[r2SCAN molecular dynamics] initially adsorbate-free Mo(110) slab with S added at an areal density of 1.2 nm⁻², recoil ejection of MoS from the surface, kick along the outward normal to the group MoS as a whole with ligands that it shared with its neighbours, which has 10 Mo-Mo and 3 S-Mo bonds to the surface and whose Mo lies 1.66 Å below the highest atom, 0.84 nm² cell at 0 K, one trajectory after a recoil of 10.77 eV, the departing fragment being the kicked atoms with any ligands that hung on them, less any that have broken away: kinetic energy of the departing fragment along the normal (at 173.78 fs) = 0.54 eV, kinetic energy of the departing fragment along the normal (at 178.03 fs) = 0.52 eV, kinetic energy of the departing fragment along the normal (at 233.24 fs) = 0.34 eV
[r2SCAN molecular dynamics] initially bare monoclinic HfO2(-111), then modified (O replaced by S: 0.8 per nm²), recoil ejection of Hf from the surface, kick along the outward normal to the Hf atom, which has 5 Hf-O and 1 Hf-S bonds to the surface and lies 1.13 Å below the highest atom, 1.31 nm² cell at 0 K, one trajectory after a recoil of 17.93 eV, the departing fragment being the kicked atoms with any ligands that hung on them, less any that have broken away: kinetic energy of the departing fragment along the normal (at 13.46 fs) = 15.80 eV, kinetic energy of the departing fragment along the normal (at 24.7 fs) = 13.45 eV, kinetic energy of the departing fragment along the normal (at 39.48 fs) = 10.83 eV, kinetic energy of the departing fragment along the normal (at 53.08 fs) = 8.84 eV, kinetic energy of the departing fragment along the normal (at 70.91 fs) = 5.96 eV, kinetic energy of the departing fragment along the normal (at 94.83 fs) = 3.11 eV